DFT results

Crystal	Case	Theory	Remark	Result
AlCl3* dissociation to AlCl2* + Cl* at the (0001) surface of cobalt	-	rev-vdW-DF2	it probably has a faster way to split; an earlier saddle may be higher; a reactant or product has no intact minimum	Al-Cl bond length in the transition state (breaking bond) 3.60 Å; imaginary frequency of the transition state (magnitude, rigid slab) 86 cm-1; net Bader charge of the adsorbate at the transition state -0.08 e
elementary step AlCl3* → AlCl2* + Cl* on the Al termination of RuAl(100) at 13.0 nm⁻² F precoverage	slab area 1.07 × 10⁻¹⁴ cm² per cell	rev-vdW-DF2	the barrier may be too high, as the path starts above the reactants' lowest state; the saddle has no imaginary mode on a rigid slab; the surface itself rearranges; the layer rearranges into a higher form than its reference, and a lower one may exist	Al-Cl bond length in the transition state (breaking bond) 2.80 Å; net Bader charge of the adsorbate at the transition state 0.13 e; E_ZPE(TS) − E_ZPE(IS) 0.00 eV
the reaction Al(iPr-amd)Cl2* → Al(iPr-amd)Cl* + Cl* on Al-terminated NiAl(100)	iPr-amd: N,N'-diisopropylacetamidinate	rev-vdW-DF2	-	Al-Cl bond length in the transition state (breaking bond) 3.19 Å; imaginary frequency of the transition state (magnitude, rigid slab) 80 cm-1; net Bader charge of the adsorbate at the transition state -3.16 e; E_ZPE(TS) − E_ZPE(IS) -0.03 eV
elementary step AlClF* → AlF* + Cl* on D0₂₃-type ZrAl3(110) with Al termination	-	rev-vdW-DF2	-	Al-Cl bond length in the transition state (breaking bond) 3.04 Å; imaginary frequency of the transition state (magnitude, rigid slab) 85 cm-1; net Bader charge of the adsorbate at the transition state -0.94 e; E_ZPE(TS) − E_ZPE(IS) -0.02 eV
the reaction Al(CH3)2Cl* → Al(CH3)2* + Cl* on Al-terminated Al3Ta(110) precovered with 5.7 I per nm²	1.4 nm² cell	rev-vdW-DF2	the layer rearranges into a higher form than its reference, and a lower one may exist	Al-Cl bond length in the transition state (breaking bond) 3.03 Å; imaginary frequency of the transition state (magnitude, rigid slab) 55 cm-1; net Bader charge of the adsorbate at the transition state -0.09 e; E_ZPE(TS) − E_ZPE(IS) 0.00 eV
the reaction Al(CH3)3Cl* → Al(CH3)3* + Cl* on Rh(100)	-	rev-vdW-DF2	further bonds break past the saddle	Al-Cl bond length in the transition state (breaking bond) 2.92 Å; imaginary frequency of the transition state (magnitude, rigid slab) 41 cm-1; net Bader charge of the adsorbate at the transition state -0.43 e; E_ZPE(TS) − E_ZPE(IS) -0.07 eV